Cl5FeTl3 (I422, #97); r2SCAN+U+rVV10; G-modulus 10.1 GPa; modulus of elasticity 26.6 GPa; Poisson's ratio σ 0.31; volumetric mass density 5.69 g/cm^3; bulk modulus B 23.6 GPa; elastic anisotropy index Aᵁ 0.57
calcium indate (CaIn2O4) (Cmcm, #63); r²SCAN; G-modulus 70.7 GPa; modulus of elasticity 184 GPa; Poisson's ratio σ 0.30; volumetric mass density 6.26 g/cm^3; bulk modulus B 153 GPa; elastic anisotropy index Aᵁ 0.39
AlSiP3 (Pnma); r²SCAN; G-modulus 68.3 GPa; modulus of elasticity 164 GPa; Poisson's ratio σ 0.20; volumetric mass density 2.76 g/cm^3; bulk modulus B 90.8 GPa; elastic anisotropy index Aᵁ 0.12
CaCu2Pt3 (P6/mmm, #191); r²SCAN; G-modulus 67.9 GPa; modulus of elasticity 178 GPa; Poisson's ratio σ 0.31; volumetric mass density 12.3 g/cm^3; bulk modulus B 157 GPa; elastic anisotropy index Aᵁ 0.11
I4K2O20U3 (P-1, #2); r²SCAN; G-modulus 18.1 GPa; modulus of elasticity 44.0 GPa; Poisson's ratio σ 0.22; volumetric mass density 5.54 g/cm^3; bulk modulus B 23.4 GPa; elastic anisotropy index Aᵁ 1.4
GaPt2RhSn2Y3 (Amm2, #38); r²SCAN; G-modulus 48.4 GPa; modulus of elasticity 128 GPa; Poisson's ratio σ 0.32; volumetric mass density 9.51 g/cm^3; bulk modulus B 117 GPa; elastic anisotropy index Aᵁ 0.77
BaCr2La2O7 (I4/mmm, #139); r2SCAN+U; G-modulus 95.3 GPa; modulus of elasticity 240 GPa; Poisson's ratio σ 0.26; volumetric mass density 6.66 g/cm^3; bulk modulus B 165 GPa; elastic anisotropy index Aᵁ 0.04
Al2SrTe4 (Cccm, #66); r2SCAN+rVV10; G-modulus 17.8 GPa; modulus of elasticity 44.2 GPa; Poisson's ratio σ 0.24; volumetric mass density 4.66 g/cm^3; bulk modulus B 27.9 GPa; elastic anisotropy index Aᵁ 0.56
C2SeTeZr4 (P-6m2, #187); r²SCAN; G-modulus 103 GPa; modulus of elasticity 252 GPa; Poisson's ratio σ 0.22; volumetric mass density 7.12 g/cm^3; bulk modulus B 150 GPa; elastic anisotropy index Aᵁ 0.06
AgCuIrMg3Y3 (P-6, #174); r²SCAN; G-modulus 22.6 GPa; modulus of elasticity 60.8 GPa; Poisson's ratio σ 0.35; volumetric mass density 5.93 g/cm^3; bulk modulus B 66.3 GPa; elastic anisotropy index Aᵁ 0.66
BaSrNi4Ge2 (P-6m2); r²SCAN; G-modulus 31.9 GPa; modulus of elasticity 84.3 GPa; Poisson's ratio σ 0.32; volumetric mass density 6.35 g/cm^3; bulk modulus B 74.4 GPa; elastic anisotropy index Aᵁ 3.3
Au6Mg2Pt (C2/m, #12); r²SCAN; G-modulus 35.2 GPa; modulus of elasticity 97.2 GPa; Poisson's ratio σ 0.38; volumetric mass density 15.5 g/cm^3; bulk modulus B 137 GPa; elastic anisotropy index Aᵁ 0.80
Ni(NO3)2·2H2O (P2_1/c, #14); r2SCAN+U+rVV10; G-modulus 21.4 GPa; modulus of elasticity 52.9 GPa; Poisson's ratio σ 0.24; volumetric mass density 2.68 g/cm^3; bulk modulus B 33.0 GPa; elastic anisotropy index Aᵁ 0.58
PdPtGe (P63mc); r²SCAN; G-modulus 52.8 GPa; modulus of elasticity 143 GPa; Poisson's ratio σ 0.36; volumetric mass density 13 g/cm^3; bulk modulus B 158 GPa; elastic anisotropy index Aᵁ 0.62
C22H32N2O5 (P1, #1); r2SCAN+rVV10; G-modulus 4.1 GPa; modulus of elasticity 10.9 GPa; Poisson's ratio σ 0.32; volumetric mass density 1.29 g/cm^3; bulk modulus B 9.4 GPa; elastic anisotropy index Aᵁ 4.1
Ba2O6RhSb (Fm-3m, #225); r²SCAN; G-modulus 97.9 GPa; modulus of elasticity 243 GPa; Poisson's ratio σ 0.24; volumetric mass density 7.36 g/cm^3; bulk modulus B 158 GPa; elastic anisotropy index Aᵁ 0.08